| Crystal | Symmetry | Method | ΔE_f [eV atom⁻¹] | measured |
|---|---|---|---|---|
| GaCo₂Mg₃ | Fd3̄m, No. 227 | r2SCAN | -0.07 | - |
| BiBa₂SbSe₅ | Cmc2₁, No. 36 | r2SCAN+rVV10 | -1.25 | - |
| TlPdK | P2₁/m, No. 11 | r2SCAN | -0.24 | - |
| AgBrF₃ | P1, No. 1 | r2SCAN+rVV10 | -0.97 | - |
| URb₂SCl₅ | I4mm, No. 107 | r2SCAN+U | -1.99 | - |
| Bi₃Pd₄Ba₂Sb | P4̄m2, No. 115 | r2SCAN+rVV10 | -0.73 | - |
| Rb₅OBr | C2/c, No. 15 | r2SCAN+rVV10 | -0.98 | - |
| IrCdBa₃O₆ | R3̄c, No. 167 | r2SCAN | -2.16 | - |
| Ga₆ZrHf | P4/mmm, No. 123 | r2SCAN | -0.42 | - |
| AlRu₃Sc₂ | Cmmm, No. 65 | r2SCAN | -0.59 | - |
| C₁₄H₇N₄O₁₂Rb | P1̄, No. 2 | r2SCAN+rVV10 | -0.36 | - |
| AlPd₁₂Hf₃ | P4/mmm, No. 123 | r2SCAN | -0.83 | - |
| Mo₃Ta₄ | R3̄m, No. 166 | r2SCAN | -0.19 | - |
| Zn₃Rh₄Mo | P4/mmm, No. 123 | r2SCAN | -0.39 | - |
| C₁₉H₁₁NO₂RuS | P1̄, No. 2 | r2SCAN+rVV10 | -0.07 | - |
| BeHoCsS₃ | Cmcm, No. 63 | r2SCAN+rVV10 | -1.84 | - |
| Hg3(AsO4)2 | P21/c | r2SCAN | -0.95 | formation enthalpy -1271 kJ/mol, or -1.0133 eV/atom (298 K) |
| Ag₆Se₂S | P4₂/mnm, No. 136 | r2SCAN | -0.04 | - |
| Pd15AuIn4 | P4/mmm | r2SCAN | -0.40 | - |
| SnLa₃Sb | Cmmm, No. 65 | r2SCAN+rVV10 | -1.06 | - |
| C₁₈H₂₀N₈O₂Pd | P1̄, No. 2 | r2SCAN+rVV10 | -0.10 | - |
| LaMgZn | P-62m | r2SCAN | -0.28 | - |
| LaAtCl₂ | P2₁/m, No. 11 | r2SCAN+rVV10 | -2.42 | - |
| RuCa₆O₈ | Fm3̄m, No. 225 | r2SCAN | -2.83 | - |